Computed values

Q: What does r2SCAN+rVV10 with HSE06 band edges give for a vacant Si site (Va_{Si}) in InSiTe [R-3m, rhombohedral] (remark: further charges may be stable)?
A: The transition level above valence band (-1/-2) is 0.38 eV and the transition level below conduction band (-1/-2) is 0.52 eV.

Q: What does r²SCAN give for Ca5Al2Si3O14(10-1) [C2/c, monoclinic] (top layer Si, then CaO)?
A: The outer atoms move out from slab middle (Si) is -0.90 Å.

Task: estimate the HSE result for H vacancy in Na2PtH6 [Fm-3m].
Answer: transition level above valence band (+1/0) 2.49 eV, transition level below conduction band (+1/0) 2.11 eV, transition level above valence band (0/-1) 3.84 eV and transition level below conduction band (0/-1) 0.77 eV

Q: What does r2SCAN with HSE06 band edges give for a substitutional N impurity at the O site (N_{O}) in 2H delafossite silver aluminate?
A: The unpaired electrons (charge 0) is 1 and the unpaired electrons (charge -1) is 0.00.

Task: estimate the HSE result for the B–H complex (B_{Ga}–H_{i}) in alpha-gallium nitride.
Answer: binding energy (positive if they attract) (B_Ga(0) + H_i(+1) → B_Ga–H_i(+1)) 1.47 eV

Q: What does HSE give for the Ge–Sc complex (Ge_{Al}–Sc_{Al}) in w-aluminum nitride (remark: some electrons of Ge_Al–Sc_Al(-2) may be the host's own)?
A: The binding energy (positive if they attract) (Ge_Al(-1) + Sc_Al(0) + e⁻ → Ge_Al–Sc_Al(-2)) is 0.34 eV.

Q: What does r2SCAN+U give for a random substitutional alloy of Ni0.5Fe0.5MoO4 [P2/c, monoclinic] (remark: The cell didn't keep the structure that is given, since the atoms of one kind of site moved 0.09 Å together, so its values are those of a distorted form)?
A: The mean lengths of the given structures bonds (Ni–O) is 2.07 Å and the mean lengths of the given structures bonds (Fe–O) is 2.11 Å.

Q: What does r2SCAN+rVV10 give for AgNb2PS10 [C2/c, monoclinic]?
A: The energy above hull is 0.0 meV/atom, the cohesive energy is 4.31 eV/atom and the density is 3.56 g/cm³.

Task: estimate the r2SCAN with HSE06 band edges result for a substitutional Co impurity at the Lu site (Co_{Lu}) in LuBi3O6 [R-3, rhombohedral] (3a site at x = 0, y = 0, z = 0, growth conditions giving the lowest defect formation energy) (remark: further charges may be stable; Its formation energy is below zero at every Fermi level, so either the crystal takes up this defect in bulk, or a competing phase that would limit it isn't listed).
Answer: formation energy with Fermi level in mid gap -0.30 eV

Task: estimate the r²SCAN result for the (010) surface of Sm3Ir [Pnma] (ending in Sm over SmIr).
Answer: outer atoms move out from slab middle (Sm) -0.17 Å

Task: estimate the r2SCAN with HSE06 band edges result for a substitutional Ni impurity at the Ag site (Ni_{Ag}) in Ag3BO3 (silver orthoborate) [R-3c, rhombohedral] (at the chemical potentials of the host's decomposition phases).
Answer: formation energy with Fermi level in mid gap 2.28 eV

Q: What does r²SCAN give for CaAgO2(110) [Cmme, orthorhombic] (top layer half a layer of CaAg, then 2 O)?
A: The surface energy is 1.3 J/m2.